Simulation summary

Compound	Symmetry	Case	experimental value	Theory	Remark	Result
MgZnSiAl2	I4mm	+3% uniaxial strain along [110], other dimensions held	-	PBEsol	-	reflectance at 589 nm 69.70 %; index of refraction at 589 nm 5.043; 589 nm extinction coefficient 5.483; 193 nm extinction coefficient 2.093
orthorhombic TiMoNiCo5	Pmm2	-	-	PBEsol	doubtful	reflectance at 589 nm 65.13 %; index of refraction at 589 nm 4.518; 589 nm extinction coefficient 4.624; index of refraction at 193 nm 0.813; 193 nm extinction coefficient 2.282
tetragonal Nb5Mo3	P4/mmm	-	-	OFR2	-	reflectance at 589 nm 60.40 %; index of refraction at 589 nm 3.599; 589 nm extinction coefficient 3.899; index of refraction at 193 nm 0.927; 193 nm extinction coefficient 3.074
TaRu	P4/mmm	+1.5% uniaxial strain along [001]	-	PBEsol	-	reflectance at 589 nm 54.57 %; index of refraction at 589 nm 4.364; 589 nm extinction coefficient 3.106; index of refraction at 193 nm 1.325
tetragonal ordered Ge0.5Sn0.5Te	P4/mmm	+4.5% shear strain between [001] and [110]	-	HLE17	-	reflectance at 589 nm 68.83 %; index of refraction at 589 nm 4.045; 589 nm extinction coefficient 5.144; index of refraction at 193 nm 1.473; 193 nm extinction coefficient 0.872
cubic MgZr3C	Pm-3m	-	-	PBEsol	-	reflectance at 589 nm 49.66 %; index of refraction at 589 nm 3.821; 589 nm extinction coefficient 2.668; index of refraction at 193 nm 1.652; 193 nm extinction coefficient 2.134
monoclinic RhIn	C2/m	-	-	WC	-	reflectance at 589 nm 50.83 %; index of refraction at 589 nm 2.418; 589 nm extinction coefficient 2.826; index of refraction at 193 nm 1.656; 193 nm extinction coefficient 2.190
orthorhombic CoNiB2	Amm2	-	-	PBEsol	-	reflectance at 589 nm 55.30 %; index of refraction at 589 nm 3.450; 589 nm extinction coefficient 3.327; index of refraction at 193 nm 2.035; 193 nm extinction coefficient 1.772
AgSc2AlO5	P3m1	-	-	rev-vdW-DF2	-	reflectance at 589 nm 15.51 %; index of refraction at 589 nm 2.224; 589 nm extinction coefficient 0.368; index of refraction at 193 nm 2.366; 193 nm extinction coefficient 1.063
monoclinic Ti5VC6	C2/m	-	-	r2SCAN	-	reflectance at 589 nm 48.11 %; index of refraction at 589 nm 4.152; 589 nm extinction coefficient 2.337; index of refraction at 193 nm 1.703; 193 nm extinction coefficient 2.388
MoRu5	Cmmm	at 6 GPa	-	r2SCAN	-	reflectance at 589 nm 70.96 %; index of refraction at 589 nm 3.653; index of refraction at 193 nm 0.756
hexagonal CrV3C2N2	P-6m2	-	-	PBEsol	-	reflectance at 589 nm 51.44 %; index of refraction at 589 nm 3.031; 589 nm extinction coefficient 2.953; index of refraction at 193 nm 2.236; 193 nm extinction coefficient 2.101
gamma-TeO2	P2_12_12_1	+2% uniaxial strain along [001], other dimensions held	unstrained TeO2 (phase not stated): refractive index = 2.26 (at 633 nm, circularly polarised light)	DSH+SOC	-	reflectance at 589 nm 11.51 %; index of refraction at 589 nm 2.027; 589 nm extinction coefficient 0.000; index of refraction at 193 nm 2.713; 193 nm extinction coefficient 0.970
NiPt3Si8	Pm-3m	-	-	WC	-	reflectance at 589 nm 43.71 %; index of refraction at 193 nm 2.171; 193 nm extinction coefficient 2.255
Cu9ZnGa2	P4/mmm	-	-	r2SCAN	-	reflectance at 589 nm 68.04 %; index of refraction at 589 nm 1.264; 589 nm extinction coefficient 3.270; index of refraction at 193 nm 1.169; 193 nm extinction coefficient 1.835
tetragonal PtRu8	I4/mmm	-	-	r2SCAN	-	reflectance at 589 nm 75.87 %; index of refraction at 589 nm 3.440; index of refraction at 193 nm 0.733
hexagonal Pd7AuIn4	P-6m2	-	-	PBEsol	-	reflectance at 589 nm 57.38 %; index of refraction at 589 nm 1.672; 589 nm extinction coefficient 2.924; index of refraction at 193 nm 1.589; 193 nm extinction coefficient 1.679
orthorhombic Ga3Al3N5P	Pmm2	-	-	r2SCAN	-	reflectance at 589 nm 18.09 %; index of refraction at 589 nm 2.476; 589 nm extinction coefficient 0.087; index of refraction at 193 nm 2.697; 193 nm extinction coefficient 1.761
tetragonal FeCo4Sn5	P4/mmm	on the lattice of FeCo4Ga5	-	r2SCAN	-	reflectance at 589 nm 46.48 %; index of refraction at 589 nm 2.897; 589 nm extinction coefficient 2.543; index of refraction at 193 nm 3.094; 193 nm extinction coefficient 1.794
tetragonal ScPt2Au	P4/mmm	-	-	LAK	-	reflectance at 589 nm 66.46 %; index of refraction at 589 nm 4.817; 589 nm extinction coefficient 4.859; index of refraction at 193 nm 1.280; 193 nm extinction coefficient 1.706
tetragonal Pd5PbAs	P4/mmm	-	-	r2SCAN	-	reflectance at 589 nm 63.18 %; index of refraction at 589 nm 2.716; 589 nm extinction coefficient 3.962; index of refraction at 193 nm 1.559; 193 nm extinction coefficient 1.719
cubic ReNiSn	P-43m	at 15 GPa	-	r2SCAN	-	reflectance at 589 nm 55.30 %; index of refraction at 589 nm 3.900; 589 nm extinction coefficient 3.300; index of refraction at 193 nm 1.732; 193 nm extinction coefficient 2.402
hexagonal Hf6CrSn2	P-62m	-	-	PBEsol	-	reflectance at 589 nm 51.42 %; index of refraction at 589 nm 3.371; index of refraction at 193 nm 1.814; 193 nm extinction coefficient 2.209
cubic Nb6CoPt	Pm-3	-	-	mTASK	-	reflectance at 589 nm 65.34 %; index of refraction at 589 nm 3.474; 589 nm extinction coefficient 4.480; index of refraction at 193 nm 1.693; 193 nm extinction coefficient 2.728